Calculated properties

According to PBEsol, Gd₂CN₂O₂ (P3̄m1, no. 164) has a harmonic average of the effective mass of holes over crystal directions of 2.575 m_e and a maximum local spin moment of 6.849 μ_B. At the r2SCAN level, Cu₂Rb₅KBr₄ (C2/m, no. 12) (remark: doubtful) shows a harmonic average of the effective mass of holes over crystal directions of 2.035 m_e. At the HISS level, C₆H₆N₄O₂ (P1̄, no. 2) (biaxially strained by +2% in the (100) plane) (remark: doubtful) shows a harmonic average of the effective mass of holes over crystal directions of 4.726 m_e. At the HSE06+D3(BJ) level, C₄H₁₀N₂O₄ (Pccn, no. 56) (biaxially strained by +1% in the (010) plane) (remark: doubtful) shows a harmonic average of the effective mass of holes over crystal directions of 3.140 m_e. According to r2SCAN, In₂MgSeSTe₂ (Pc, no. 7) has a harmonic average of the effective mass of holes over crystal directions of 0.397 m_e and an E − E(P1 order, 67% unlike pairs) of 12.04 meV atom⁻¹. According to r2SCAN, Hf₂N₂O (C2/m, no. 12) (biaxially strained by +2% in the (001) plane, cell otherwise fixed) has a harmonic average of the effective mass of holes over crystal directions of 0.901 m_e, a strain energy of 14.34 meV atom⁻¹ and an avg. in-plane stress (+ = tension) of 9.645 GPa. According to r2SCAN, Mg4Zn3CdS8 (C2) has a harmonic average of the effective mass of holes over crystal directions of 0.577 m_e. According to GAM, indium gallium zinc oxide (R3m, no. 160) (biaxially strained by -1.5% in the (112̄0) plane) (remark: doubtful) has a harmonic average of the effective mass of holes over crystal directions of 1.275 m_e. According to LDA, ZrPbSe₃ (Pnma, no. 62) has a harmonic average of the effective mass of holes over crystal directions of 0.668 m_e. At the LAK level, Hf2ZrSiO8 (P-42m) (remark: doubtful) shows a harmonic average of the effective mass of holes over crystal directions of 3.315 m_e. At the optB88-vdW level, spinel cadmium gallium oxide (at p = 4 GPa) shows a harmonic average of the effective mass of holes over crystal directions of 1.467 m_e. At the PBEsol level, wurtzite cadmium monosulfide (biaxially strained by +2% in the (101̄0) plane, cell otherwise fixed) shows a harmonic average of the effective mass of holes over crystal directions of 0.312 m_e, a strain energy of 7.123 meV atom⁻¹ and an avg. in-plane stress (+ = tension) of 2.514 GPa. Experiment gives unstrained CdS (P63mc) a hole mass of 0.8 m_e (300 K). According to SG4, dicadmium stannate (Fddd, no. 70) has a harmonic average of the effective mass of holes over crystal directions of 2.716 m_e, a Voigt–Reuss–Hill shear modulus of 21.23 GPa, a polycrystalline Young's modulus (Hill) of 59.28 GPa, a VRH Poisson's ratio of 0.396 and a polycrystalline longitudinal sound velocity of 4.300 km/s. At the r2SCAN level, Tl2NbO3F (I4mm) (remark: doubtful) shows a harmonic average of the effective mass of holes over crystal directions of 1.681 m_e. According to PBEsol, α-gallium sesquioxide (R3̄c, no. 167) (biaxially strained by +1.2% in the (101̄0) plane) (remark: doubtful) has a harmonic average of the effective mass of holes over crystal directions of 1.283 m_e. According to r2SCAN+rVV10, MnC₁₈N₅H₁₆O₄ (P1̄, no. 2) (uniaxial [001] strain of +3%) (remark: doubtful) has a harmonic average of the effective mass of holes over crystal directions of 1.426 m_e.